DFT results

| Compound | Symmetry | System | Method | Remark | Result | measured |
|---|---|---|---|---|---|---|
| TiNbO4 | Cmmm | - | LDA | - | lattice constant a 6.568 Å; lattice constant b 6.698 Å; lattice constant c 2.934 Å; density 5.269 g/cm³; mean distance to the nearest neighbour 1.964 Å; shortest distance between two atoms 1.953 Å | - |
| hexagonal BiY4SbS3 | P-6m2 | - | PET-OMat-S (machine-learned potential) | - | volume 28.3 Å³/atom | - |
| B2NP | Cm | O substituting for N (site 2 of 3), 1 in 6 | MACE-MPA-0 (machine-learned potential) | - | substitution energy -1.14 eV | - |
| fcc Ag | - | (110) face, 11.7 Å film | RPBE+D3 | doubtful: it includes the strain energy of another functional's geometry | surface energy 1.38 J/m2 | Ag (Fm-3m): mean surface energy 1.14 J/m² (crystal-vapor) |
| trigonal AlInSbAs | P3m1 | (11-20) face, 15.3 Å film | PBEsol0 | - | calculated smallest direct gap 1.707 eV | - |
| NiSi2 | P-3m1 | (0001) surface, 5.3 Å film | PBEsol | doubtful | density of states within about 0.2 eV of the Fermi level 0.886 states/eV per atom | - |
| orthorhombic GeSi3 | Cmcm | (001) face, 3.9 Å film, hydrogen-capped | SevenNet-0 (machine-learned potential) | - | surface energy relative to the bulk and H2 molecules 0.014 J/m² | - |
| monoclinic GaAl2Li3S6 | C2 | - | MACE-MPA-0+D3(BJ) (machine-learned potential) | - | bulk modulus 27 GPa | - |